Calculated properties

* NaBC (space group P-6m2): DFT-LDA E_f -0.1 eV per atom
* Ta4GaZnC2 (space group P-6m2): r2SCAN+D3(BJ)-ATM+SOC E_f -0.5 eV per atom
* AlPdAu6 (space group I4/mmm): LAK (remark: doubtful: it includes the strain energy of another functional's geometry) E_f -0.1 eV per atom
* Y2Cl2I3Br (space group P1): rVV10 E_f -2.1 eV per atom
* In4P2AsSb (space group P3m1): r2SCAN meta-GGA E_f -0.3 eV per atom
* ZrTi3N4O2 (space group Cm): r2SCAN meta-GGA E_f -2.2 eV per atom
* Sr4N2HI (space group R-3m): HSE06 hybrid DFT E_f -0.9 eV per atom
* Ba3CaFe2Se9 (space group P3m1): DFT (PBEsol) (remark: not the ground state) E_f -1.0 eV per atom
* In2Ga3BP6 (space group Pmm2): HSE06 hybrid DFT (remark: doubtful: it includes the strain energy of another functional's geometry) E_f -0.3 eV per atom
* YSc2S3 (space group P-3m1): DFT (PBEsol) E_f -2.1 eV per atom
* Na5H3F2 (space group C2/m): rev-vdW-DF2 E_f -1.2 eV per atom
* RbCd4P2As (space group P4/mmm): MS1 E_f -0.2 eV per atom
* ZrPdGe (space group P-6m2): SCAN+rVV10 E_f -1.0 eV per atom
* SrGa2 (space group P6/mmm): vdW-DF2 E_f -0.6 eV per atom
* pyrite-type SnN2: r2SCAN meta-GGA (remark: doubtful) E_f 0.3 eV per atom
* Ag2PtPd (space group P4/mmm): HSE06 hybrid DFT (remark: doubtful: it includes the strain energy of another functional's geometry) E_f -0.1 eV per atom
* CaAg3Au2 (space group Imm2): PET-OMAD-S (machine-learned potential) E_f -0.3 eV per atom
* Ca6Se3S2 (space group C2/m): DFT (PBEsol) E_f -1.9 eV per atom
* Y3NiAg2 (space group P4/mmm): DFT (PBEsol) E_f -0.3 eV per atom
* InCu (space group Pmma): AM05 (remark: doubtful: it includes the strain energy of another functional's geometry) E_f 0.1 eV per atom
* Mg4Te5O3 (space group R3): rMS-RPBEl E_f -0.9 eV per atom
* Mn4Fe2Si5Ge (space group Imm2): DFT (PBEsol) E_f -0.3 eV per atom
* Lu3InO4F4 (space group P1): WC (remark: doubtful: it includes the strain energy of another functional's geometry) E_f -3.5 eV per atom
* Cs4Au2BiSb (space group Amm2): r2SCAN+rVV10+SOC E_f -0.6 eV per atom